First-principles data

the gas-phase reaction EtCpRh(CO)2 + HBr → RhBr(CO)2 + EtCpH (EtCpH: 1-ethylcyclopentadiene) was studied in transition-state theory with Eckart tunneling on ωB97M-V//ωB97X-D3(BJ) (remark: this method missed its lab check on rates), where its log₁₀ of the second-order rate constant (cm³ molecule⁻¹ s⁻¹) in the infinite-pressure limit at 100 °C equals -25.6, its log₁₀ of the second-order rate constant (cm³ molecule⁻¹ s⁻¹) in the infinite-pressure limit at 200 °C equals -23.1, its log₁₀ of the second-order rate constant (cm³ molecule⁻¹ s⁻¹) in the infinite-pressure limit at 300 °C equals -21.4 and its log₁₀ of the second-order rate constant (cm³ molecule⁻¹ s⁻¹) in the infinite-pressure limit at 400 °C equals -20.2. Al(CH3)2Cl + SiCl(CH3)3 → Al(CH3)Cl2 + Si(CH3)4 (gas-phase ligand exchange) was studied in transition-state theory with Eckart tunneling on CCSD(T)//ωB97X-D3(BJ) (remark: not checked against measurements), where its log₁₀ of the second-order rate constant (cm³ molecule⁻¹ s⁻¹) in the infinite-pressure limit at 100 °C equals -29.2, its log₁₀ of the second-order rate constant (cm³ molecule⁻¹ s⁻¹) in the infinite-pressure limit at 200 °C equals -26.3, its log₁₀ of the second-order rate constant (cm³ molecule⁻¹ s⁻¹) in the infinite-pressure limit at 300 °C equals -24.4 and its log₁₀ of the second-order rate constant (cm³ molecule⁻¹ s⁻¹) in the infinite-pressure limit at 400 °C equals -23.1.